Na₃BO₃(01-12) surface (space group R-3c) | G0W0@r²SCAN, with the vacuum from r²SCAN | ionisation energy by G0W0 at the most stable face: 6.37 eV | electron affinity by G0W0: 0.42 eV
Cs5Na13(BO3)6 (space group P1) | r2SCAN | volume: 14 Å³/atom
LiSr₃AlSb₂Se₂(113) surface (space group P2/m) | r²SCAN+rVV10 | ionization potential: 4.0 eV
Ni3Sb (space group Pmmn), (010) surface, slab: large | r2SCAN | adsorption energy of F by r2SCAN: -0.33 eV
Hf₂CSb₂ (space group P-3m1) | r2SCAN | volume: 21 Å³/atom
In7Ga5O18 (space group Cm) | HSE06 | calculated band gap: 3.2 eV
Sr₂Cd₂P₂Se (space group R-3m) | evGW0 from r²SCAN | least direct gap by evGW0: 2.09 eV
Sr₂AlAsO₆ (space group Fm-3m) | r2SCAN | density: 5.77 g/cm³ | energy above competing phases: 115 meV/atom | cohesive energy: 5.37 eV/atom